DFT results

r2SCAN gives Y_Ti at the TiSi(001)/Si(111) interface (sheet concentration of 1.95×10¹⁴ atoms/cm²) (remark: an idealized interface; this method failed its lab check) a change in n-type Schottky barrier height (doped − undoped) of 0.07 eV. r2SCAN gives H as an interstitial at the interface of ZrB2(0001) on GaN(0001) (0.71×10¹⁴ per cm²) (remark: an idealized interface; this method failed its lab check on Si and Ge) a change in n-type Schottky barrier height (doped − undoped) of -0.04 eV.